First-principles data

monoclinic ScKP2Se7 (C2, no. 5); r2SCAN+rVV10; V_zz(K) -1.07 ×10²¹ V/m²; potassium electric field gradient (EFG) asymmetry parameter 0.68; K quadrupolar coupling constant C_Q (absolute value) 1.56 MHz; highest K NQR frequency 0.838 MHz; V_zz(Sc) -1.38 ×10²¹ V/m²; scandium electric field gradient (EFG) asymmetry parameter 0.20
rhombohedral ordered Y2ZnGa0.5Al0.5 (R-3m, no. 166); r²SCAN; V_zz(Zn) -0.02 ×10²¹ V/m²; V_zz(Ga) 0.06 ×10²¹ V/m²; gallium electric field gradient (EFG) asymmetry parameter 0.00; Ga quadrupolar coupling constant C_Q (absolute value) 0.245 MHz; highest Ga NQR frequency 0.122 MHz; V_zz(Al) -0.04 ×10²¹ V/m²
tetragonal AuNi3Ca2Ge4 (P-4m2, no. 115); r²SCAN; V_zz(Ca) 0.72 ×10²¹ V/m²; calcium electric field gradient (EFG) asymmetry parameter 0.33; Ca quadrupolar coupling constant C_Q (absolute value) 0.705 MHz; highest Ca NQR frequency 0.150 MHz
tetragonal BeAg2SiS4 (I-4, no. 82); r²SCAN; V_zz(Be) -0.011 ×10²¹ V/m²; beryllium electric field gradient (EFG) asymmetry parameter 0.00; Be quadrupolar coupling constant C_Q (absolute value) 0.014 MHz; highest Be NQR frequency 0.007 MHz; V_zz(Si) -0.058 ×10²¹ V/m²; silicon electric field gradient (EFG) asymmetry parameter 0.00
RhPtIn4 (P4/mmm); r²SCAN; V_zz(Rh) -0.43 ×10²¹ V/m²; rhodium electric field gradient (EFG) asymmetry parameter 0.00; V_zz(In) -2.39 ×10²¹ V/m²; indium electric field gradient (EFG) asymmetry parameter 0.77; In quadrupolar coupling constant C_Q (absolute value) 44.7 MHz; highest In NQR frequency 7.08 MHz
Ta6MoCr (I4/mmm); r²SCAN; V_zz(Mo) -2.88 ×10²¹ V/m²; molybdenum electric field gradient (EFG) asymmetry parameter 0.00; Mo quadrupolar coupling constant C_Q (absolute value) 1.53 MHz; highest Mo NQR frequency 0.460 MHz; V_zz(Cr) 1.09 ×10²¹ V/m²; chromium electric field gradient (EFG) asymmetry parameter 0.00
YZn11Ge (C2/m); r²SCAN; V_zz(Y) 2.96 ×10²¹ V/m²; yttrium electric field gradient (EFG) asymmetry parameter 0.30; V_zz(Ge) -3.29 ×10²¹ V/m²; germanium electric field gradient (EFG) asymmetry parameter 0.58; Ge quadrupolar coupling constant C_Q (absolute value) 15.6 MHz; highest Ge NQR frequency 2.52 MHz
orthorhombic Hf2Sb2S7 (Imm2, no. 44); r2SCAN+rVV10; V_zz(Sb) -22.1 ×10²¹ V/m²; antimony electric field gradient (EFG) asymmetry parameter 0.48; Sb quadrupolar coupling constant C_Q (absolute value) 290 MHz; highest Sb NQR frequency 83.4 MHz
tetragonal V2Sc2Ge2N (I4/mmm, no. 139); r²SCAN; V_zz(Sc) -3.29 ×10²¹ V/m²; scandium electric field gradient (EFG) asymmetry parameter 0.19; Sc quadrupolar coupling constant C_Q (absolute value) 17.5 MHz; highest Sc NQR frequency 3.73 MHz; V_zz(V) -8.82 ×10²¹ V/m²; vanadium electric field gradient (EFG) asymmetry parameter 0.14
tetragonal InIrCu2 (P4/mmm, no. 123); r²SCAN; V_zz(Cu) 5.22 ×10²¹ V/m²; copper electric field gradient (EFG) asymmetry parameter 0.59; Cu quadrupolar coupling constant C_Q (absolute value) 27.8 MHz; highest Cu NQR frequency 14.7 MHz; V_zz(In) 12.6 ×10²¹ V/m²; indium electric field gradient (EFG) asymmetry parameter 0.00
monoclinic TlRbSiSe3 (C2/m, no. 12); r2SCAN+rVV10; V_zz(Si) -2.24 ×10²¹ V/m²; silicon electric field gradient (EFG) asymmetry parameter 0.96
rhombohedral PdCaF6 (R-3m, no. 166); r²SCAN; V_zz(Ca) 0.29 ×10²¹ V/m²; calcium electric field gradient (EFG) asymmetry parameter 0.00; Ca quadrupolar coupling constant C_Q (absolute value) 0.287 MHz; highest Ca NQR frequency 0.062 MHz; V_zz(F) 21.0 ×10²¹ V/m²; fluorine electric field gradient (EFG) asymmetry parameter 0.31